Within DFT-PBEsol, cubic Ru1 Ti1 V2 (space group F-43m, No. 216) is found to have a lowest optical phonon at the zone centre (negative if imaginary) of 221.6 cm⁻¹.
Within DFT-r2SCAN, Ga3Al2BAs6 (space group P3m1) is found to have a lowest optical phonon at the zone centre (negative if imaginary) of 43.58 cm⁻¹.